Crystal, Symmetry, Case, Theory, Remark, Result
Ba3FeNb2O9, "P-3m1, #164", -, HSE06, -, net magnetization 0.3 μB per atom
NbRhAs2, "Pnma, #62", -, MACE-MPA-0 (machine-learned potential), -, lowest optical-branch frequency at the BZ center (negative for an imaginary mode) 57.62 cm^-1
SiSe, Cmc21, -, rVV10, -, computed band-gap energy 0.5 eV
TiNiC, P-62m, "Si substituting for C (next to 3 Ni and 6 Ti), 1 in 9", r2SCAN+rVV10, -, density of states within about 0.4 eV of the Fermi energy 0.493 states/eV per atom
BaH2TeO2F4, "Pmn2_1, #31", "bismuth incorporated on the tellurium sublattice (BiTe), site fraction 1/4", SCAN+rVV10, doubtful: it includes the strain energy of another functional's geometry, substitutional energy 1.2 eV
VMo3Ga2C2, "P3m1, #156", "neutral missing molybdenum atom (Va_{Mo}) (site 2 of 3), 32 atoms/cell", PBEsol, "doubtful: the average over energy may be far from the value at the Fermi level itself, and can even change the other way", density of states within about 0.4 eV of the Fermi energy 0.566 states/eV per atom
Na2In2SiS6, "Cc, #9", "selenium incorporated on the sulfur sublattice (SeS) (site 1 of 6), site fraction 1/24", HSE06, -, a 12.05 Å; lattice constant b 8.002 Å; lattice parameter c 12.39 Å; average bond length at the dopant site (4 nearest neighbors) 2.724 Å; relative change in volume per atom 0.847 %
Hf2Cu3Ga, "Fmmm, #69", "neutral hafnium-on-copper antisite (HfCu) (site 2 of 2), 36-atom cell, chemical potentials of the pure elements", N12, doubtful: it includes the strain energy of another functional's geometry, E_form 0.4 eV
thortveitite-type Sc2Ge2O7, C2/m, "Re substituting for Ge, 1 in 6", MS0, -, computed largest gap near EF 3.127 eV; computed HOMO-LUMO gap 0.836 eV
SnGeSi, "I-4m2, #119", "neutral missing germanium atom (VGe), 30 atoms/cell", r²SCAN, -, mean radial displacement of the defect's first coordination shell (positive outward) -0.482 Å; largest host-atom relaxation distance 1.892 Å
In5Se6, "C2/m, #12", "chlorine incorporated on the selenium sublattice (ClSe) (site 2 of 2), 16.7% Cl doping", r²SCAN, -, a 6.897 Å; lattice constant b 11.99 Å; lattice parameter c 7.903 Å; average bond length at the dopant site (5 nearest neighbors) 3.036 Å; relative change in volume per atom 10.49 %
Ir3Co, "P-6m2, #187", "ruthenium incorporated on the cobalt sublattice (RuCo), site fraction 1/9", MACE-MPA-0 (machine-learned potential), -, substitutional energy 0.0 eV
ordered Sr0.75Ca0.25Ag, "P4/mmm, #123", "lead incorporated on the silver sublattice (PbAg), site fraction 1/16", HSE06, -, substitutional energy -1.0 eV
LaPtBN, P4/nmm, "(100) surface, 3.8 Å film", r2SCAN+SOC, doubtful: it includes the strain energy of another functional's geometry, specific surface energy 1.5 J m-2
PtS2O8, "C2/m, #12", "vanadium incorporated on the platinum sublattice, site fraction 1/4", rVV10, -, computed largest gap near EF 0.877 eV; computed HOMO-LUMO gap 0.877 eV
Y4FeZn3, "P4/mmm, #123", "gallium incorporated on the zinc sublattice (GaZn) (14-fold site), site fraction 1/12", SevenNet-0 (machine-learned potential), -, substitutional energy -0.8 eV
RaCdSbF, "P4/nmm, #129", "neutral missing cadmium atom (VCd), 32 atoms/cell", HSE06, -, computed largest gap near EF 0.909 eV; computed HOMO-LUMO gap 0.000 eV
Ti5RhPd4, "P4/mmm, #123", -, rVV10, -, density of states within about 0.2 eV of the Fermi energy 1.265 states/eV per atom
cesium bromodiiodide, "Pnma, #62", "(010) surface plane, film thickness 13.1 Å", r²SCAN, -, VBM depth below vacuum 6.0 eV
MnPt3Ni8, "P2/m, #10", "neutral missing platinum atom (VPt) (next to 12 Ni), 24 atoms/cell", r²SCAN, -, mean radial displacement of the defect's first coordination shell (positive outward) -0.053 Å; largest host-atom relaxation distance 0.070 Å
Zr4NiCu, "I422, #97", "neutral missing nickel atom (VNi), 24-atom cell, chemical potentials of the pure elements", r²SCAN, -, E_form 1.8 eV
ordered In0.25Al0.75As0.75Sb0.25, "P3m1, #156", -, PET-OMat-S (machine-learned potential), -, elastic constant C44 25.89 GPa; ν (Hill average) 0.269; Vickers hardness (empirical model) 4.571 GPa; vL (polycrystal) 4.761 km s⁻¹; aggregate shear-wave velocity VS 2.676 km s⁻¹; elastic Debye temperature θD 296.9 K
Ag5Se4, "I4/m, #87", "antimony incorporated on the silver sublattice (SbAg) (6-fold site), site fraction 1/15", r²SCAN, -, substitutional energy -0.6 eV
Ba2MgAu3Zn4, "P-4m2, #115", "manganese incorporated on the magnesium sublattice (MnMg), site fraction 1/4", PBEsol, -, substitutional energy 1.4 eV
HfTiTaPd, P4mm, -, WC, doubtful: it includes the strain energy of another functional's geometry, formation energy from the elements -0.3 eV atom⁻¹
ordered Mo0.5W0.5Ru2Ni2, "Amm2, #38", -, r²SCAN, -, bulk modulus 277 GPa
Nb9AlB17, "Cm, #8", middle pair, HSE06, -, density of states within about 0.4 eV of the Fermi energy 0.295 states/eV per atom
SrInAlTe4, -, "slab cut parallel to the (100) plane, approximately 12 Å thick, indexed in the unit cell of the ordered structure", r²SCAN, -, electron affinity (EA) 4.2 eV
NaMnCl3, R-3, "(10-11) surface, 21.6 Å film", HSE06, -, computed band-gap energy 4.9 eV
ordered Hg0.4Zn0.6S, "Cm, #8", "gold incorporated on the zinc sublattice (AuZn) (site 3 of 3), site fraction 1/9", HSE06, doubtful: it includes the strain energy of another functional's geometry, substitutional energy 3.3 eV
Mo3VSe8, "P-6m2, #187", -, HSE06, -, largest atomic spin magnetic moment 1.254 μ_B
Ba3ScO, Pm-3m, -, vdW-DF, -, ν (Hill average) 0.356; vL (polycrystal) 3.187 km s⁻¹; aggregate shear-wave velocity VS 1.509 km s⁻¹; elastic Debye temperature θD 153.4 K